Computed values

Calculations on gaseous AlF3(PMe3)⁻ (doublet, in loosely held pieces, anion of: trifluoro(trimethylphosphine)aluminium) with ωB97X-D3(BJ) (remark: the ion is at best metastable) yield a minimum Al-F distance of 1.705 Å and an Al–P distance of 4.801 Å.
With ωB97X-D3(BJ), we obtain for gaseous AlF3(SMe2)⁻ (doublet, in loosely held pieces, anion of: (dimethyl sulfide)trifluoroaluminium) a minimum Al-F distance of 1.701 Å and an Al–S distance of 2.248 Å.